W3MoGeSi7 in Imm2, Nb substituting for W (next to 1 Ge and 9 Si), 1 in 9
functional: DFT-r2SCAN
substitution energy: -0.46 eV

ordered In₀.₃₇₅Ga₀.₁₂₅Al₀.₅As in Pm, neutral indium antisite on the aluminum site (site 2 of 4), periodic cell with 32 atoms
functional: DFT-HSE06
calculated widest gap near the Fermi level: 1.516 eV
calculated gap between filled and empty levels: 1.516 eV

SrCa2Ga2 in I4/mmm, (100) surface, 12.1 Å film
functional: DFT-PBEsol
calculated band gap: 0.00 eV

RbAgS₃, (001) thin film, around 10 Å in thickness, indices relative to the ordered structure's axes, outermost S exchanged for Se
functional: DFT-r2SCAN
electron affinity: 3.19 eV